DFT results

compound, symmetry, method, remark, result
Li2ZnSn, #225, HSE06+SOC, -, undoped carriers of each sign (300 K) 5.3e+21 per cm³; undoped carriers of each sign (600 K) 5.3e+21 per cm³; undoped carriers of each sign (900 K) 5.4e+21 per cm³
CuRhSnS4, Imma, HSE06+SOC, -, undoped carriers of each sign (900 K) 1e+16 per cm³
TaSe3, P21/m, HSE06+SOC, -, undoped carriers of each sign (300 K) 4.5e+19 per cm³; undoped carriers of each sign (600 K) 1.1e+20 per cm³; undoped carriers of each sign (900 K) 1.8e+20 per cm³
InSb3S6, #11, HSE06+SOC, -, undoped carriers of each sign (900 K) 5.3e+15 per cm³
HfSnS3, Pnma, r2SCAN+SOC, "The undoped crystal's own electrons and holes change the coefficient by 10 μV/K or more up to 10¹⁸ per cm³ at 900 K, and the second set's often at heavier doping and lower temperature too. Those values hang on the gap, and on giving electrons and holes the same relaxation time. r2SCAN usually makes a gap too narrow. HSE06 gives these bands a gap of 1.67 eV", undoped carriers of each sign (600 K) 6.1e+14 per cm³; undoped carriers of each sign (900 K) 7e+16 per cm³
PtSnTe, #29, r2SCAN+SOC, "The undoped crystal's own electrons and holes change the coefficient by 10 μV/K or more up to 10¹⁹ per cm³ at 300 K, up to 10²⁰ at 600 K and up to 10²⁰ at 900 K, and the second set's often at heavier doping and lower temperature too. Those values hang on the gap, and on giving electrons and holes the same relaxation time. r2SCAN usually makes a gap too narrow. HSE06 gives these bands a gap of 0.17 eV", undoped carriers of each sign (300 K) 4.7e+18 per cm³; undoped carriers of each sign (600 K) 2.7e+19 per cm³; undoped carriers of each sign (900 K) 7.1e+19 per cm³
Nb3Cr3C, #227, r2SCAN+SOC, "The undoped crystal's own electrons and holes change the coefficient by 10 μV/K or more up to 10²¹ per cm³ at 300 K, up to 10²¹ at 600 K and up to 10²¹ at 900 K, and the second set's often at heavier doping and lower temperature too. Those values, of which some even have their sign reversed, hang on the overlap, and on giving electrons and holes the same relaxation time. r2SCAN can close a real gap. HSE06 gives these bands no gap", undoped carriers of each sign (300 K) 2.6e+20 per cm³; undoped carriers of each sign (600 K) 6.3e+20 per cm³; undoped carriers of each sign (900 K) 1.3e+21 per cm³
Sb3AsS6, #26, HSE06+SOC, -, undoped carriers of each sign (900 K) 2.4e+16 per cm³
AgCuHgSiSe4, #82, HSE06+SOC, -, undoped carriers of each sign (600 K) 7e+15 per cm³; undoped carriers of each sign (900 K) 2.2e+17 per cm³
GeSb2Te4, #160, HSE06+SOC, -, undoped carriers of each sign (300 K) 8.9e+18 per cm³; undoped carriers of each sign (600 K) 1.9e+19 per cm³; undoped carriers of each sign (900 K) 3.8e+19 per cm³
In4SiS4, Cc, r2SCAN+SOC, "The undoped crystal's own electrons and holes change the coefficient by 10 μV/K or more up to 10¹⁸ per cm³ at 900 K, and the second set's often at heavier doping and lower temperature too. Those values hang on the gap, and on giving electrons and holes the same relaxation time. r2SCAN usually makes a gap too narrow. HSE06 gives these bands a gap of 1.18 eV", undoped carriers of each sign (600 K) 1.2e+16 per cm³; undoped carriers of each sign (900 K) 5.5e+17 per cm³
GeAs2, #55, r2SCAN+SOC, "The undoped crystal's own electrons and holes change the coefficient by 10 μV/K or more up to 10¹⁸ per cm³ at 900 K, and the second set's often at heavier doping and lower temperature too. Those values hang on the gap, and on giving electrons and holes the same relaxation time. r2SCAN usually makes a gap too narrow. HSE06 gives these bands a gap of 1.24 eV", undoped carriers of each sign (600 K) 4.4e+15 per cm³; undoped carriers of each sign (900 K) 2.6e+17 per cm³
B20 PdAl, -, r2SCAN+SOC, "The undoped crystal's own electrons and holes change the coefficient by 10 μV/K or more up to 10²¹ per cm³ at 300 K, up to 10²¹ at 600 K and up to 10²¹ at 900 K, and the second set's often at heavier doping and lower temperature too. Those values hang on the overlap, and on giving electrons and holes the same relaxation time. HSE06 gives these bands no gap", undoped carriers of each sign (300 K) 2.1e+21 per cm³; undoped carriers of each sign (600 K) 2.1e+21 per cm³; undoped carriers of each sign (900 K) 2.2e+21 per cm³
KAg2PS4, #121, r2SCAN+SOC, -, undoped carriers of each sign (900 K) 1.4e+15 per cm³
trigonal Ge2Sb2Te5, -, r2SCAN+SOC, "The undoped crystal's own electrons and holes change the coefficient by 10 μV/K or more up to 10¹⁹ per cm³ at 300 K, up to 10²⁰ at 600 K and up to 10²⁰ at 900 K, and the second set's often at heavier doping and lower temperature too. Those values, of which some even have their sign reversed, hang on the gap, and on giving electrons and holes the same relaxation time. r2SCAN usually makes a gap too narrow. HSE06 gives these bands a gap of 0.09 eV", undoped carriers of each sign (300 K) 6.5e+18 per cm³; undoped carriers of each sign (600 K) 4.3e+19 per cm³; undoped carriers of each sign (900 K) 1.1e+20 per cm³
InAsTe3, #11, HSE06+SOC, -, undoped carriers of each sign (300 K) 2e+18 per cm³; undoped carriers of each sign (600 K) 1.4e+19 per cm³; undoped carriers of each sign (900 K) 4.1e+19 per cm³
chalcopyrite CdGeAs2, -, r2SCAN+SOC, "The undoped crystal's own electrons and holes change the coefficient by 10 μV/K or more up to 10¹⁹ per cm³ at 600 K and up to 10¹⁹ at 900 K, and the second set's often at heavier doping and lower temperature too. Those values, of which some even have their sign reversed, hang on the gap, and on giving electrons and holes the same relaxation time. r2SCAN usually makes a gap too narrow. HSE06 gives these bands a gap of 0.52 eV", undoped carriers of each sign (300 K) 3.7e+16 per cm³; undoped carriers of each sign (600 K) 5.5e+17 per cm³; undoped carriers of each sign (900 K) 2.1e+18 per cm³
HfTi2Pd4Sb4, #121, r2SCAN+SOC, "The undoped crystal's own electrons and holes change the coefficient by 10 μV/K or more up to 10¹⁸ per cm³ at 600 K and up to 10¹⁹ at 900 K, and the second set's often at heavier doping and lower temperature too. Those values hang on the gap, and on giving electrons and holes the same relaxation time", undoped carriers of each sign (600 K) 2.7e+17 per cm³; undoped carriers of each sign (900 K) 6.2e+18 per cm³
Er2Mo2C3, #12, r2SCAN+SOC, "The undoped crystal's own electrons and holes change the coefficient by 10 μV/K or more up to 10²¹ per cm³ at 300 K, up to 10²¹ at 600 K and up to 10²¹ at 900 K, and the second set's often at heavier doping and lower temperature too. Those values, of which some even have their sign reversed, hang on the overlap, and on giving electrons and holes the same relaxation time. r2SCAN can close a real gap", undoped carriers of each sign (300 K) 1.7e+21 per cm³; undoped carriers of each sign (600 K) 1.8e+21 per cm³; undoped carriers of each sign (900 K) 2e+21 per cm³
Y4N2Te2Se, #12, HSE06+SOC, -, undoped carriers of each sign (600 K) 3.3e+15 per cm³; undoped carriers of each sign (900 K) 2e+17 per cm³
LiBeP, #129, HSE06+SOC, -, undoped carriers of each sign (900 K) 1.2e+15 per cm³
SrAgScSe3, #11, HSE06+SOC, -, undoped carriers of each sign (900 K) 1.2e+16 per cm³
SeS, #5, r2SCAN+SOC, -, undoped carriers of each sign (900 K) 1.8e+16 per cm³
RbAu(SeO4)2, #12, r2SCAN+SOC, "The holes are so heavy that they may hop rather than move in bands, which the calculation assumes", undoped carriers of each sign (900 K) 7.7e+15 per cm³